Calculated properties

| crystal | symmetry | case | method | lowest optical phonon at the zone centre (negative if imaginary) [cm⁻¹] |
|---|---|---|---|---|
| indium aluminum arsenide (In2AlAs3) | P3m1 | at the lattice parameters of In2AlSb3 | DFT (r2SCAN) | 30.75 |